* Al$_{2}$YLaO$_{6}$ (space group #123): LDA bulk modulus K 226 GPa
* TiGeC$_{2}$ (space group #186), biaxially strained by -0.8% in the (0001) plane: PET-OMat-S+D3(BJ) (machine-learned potential) average volume per atom 12.4 Å³/atom
* SnSrO$_{3}$ (space group #63): PBEsol+D3(BJ) relative energy vs. the Imma polymorph 43.96 meV atom⁻¹
* Mo$_{2}$WTaGe$_{4}$Si$_{4}$ (space group #44), external pressure of 20 GPa: MACE-MPA-0 (machine-learned potential) average volume per atom 13.5 Å³/atom
* t-ZrO$_{2}$, external pressure of 7.5 GPa: r²SCAN calculated minimum direct band gap 4.729 eV [measured: ZrO2 (tetragonal, P42/nmc): smallest direct gap 5.87 eV (film, nanostructure, 5 nm layers in Al2O3 nanolaminate, Al2O3 absorption subtracted, optical transmission and reflection)]
* Al$_{12}$MoNbTi$_{2}$ (space group #47), biaxially strained by -1% in the (100) plane: PBEsol density of states within about 0.4 eV of the Fermi energy 0.309 states/eV per atom, strain energy 2.643 meV atom⁻¹, average in-plane stress (tensile positive) -2.616 GPa
* Sn3HfF10 (space group Pmmm): SevenNet-0 (machine-learned potential) min. optical phonon freq. at Γ (imag. as negative) -197.7 cm-1
* ZnSe (space group #186): PBE min. optical phonon freq. at Γ (imag. as negative) 20.66 cm-1
* SiGe5 (space group I-4m2), at 1.5 GPa: PBEsol lattice parameter a 3.970 Å, c lattice constant 16.75 Å, crystal density 4.920 g/cc, average nearest-neighbour interatomic distance 2.420 Å, min. Ge–1NN distance 2.404 Å, maximum first-shell bond length around germanium 2.441 Å
* Al$_{6}$P$_{5}$As (space group #156): GFN1-xTB (tight binding) G$_{VRH}$ 35.50 GPa, isotropic Young's modulus in the Voigt–Reuss–Hill (VRH) scheme 90.91 GPa, elastic constant C$_{11}$ 123.5 GPa, elastic constant C$_{12}$ 45.48 GPa, elastic constant C$_{13}$ 38.00 GPa, elastic constant C$_{33}$ 131.4 GPa
* ZnCdS$_{2}$ (space group #156): GLLB-SC effective mass of electrons 0.18 m₀
* Mn$_{3}$Nb$_{3}$Li$_{4}$Te$_{2}$O$_{16}$ (space group #8), uniaxially strained by -1.2% along [010]: PET-OMat-S (machine-learned potential) (remark: not the ground state) average volume per atom 12.7 Å³/atom